Simulation summary

formula, space group, case, theory, surface energy [J/m2]
Na14Tl, P4_2/mnm, (201) facet, r²SCAN, 0.25
Sc4Mo12N21, P-62m, (11-20) surface, r²SCAN, 2.44
La3Ge2, R-3, (0001) facet, r²SCAN, 0.76
Mg5RhPd5Pb, P4/mmm, (001) facet, r²SCAN, 0.64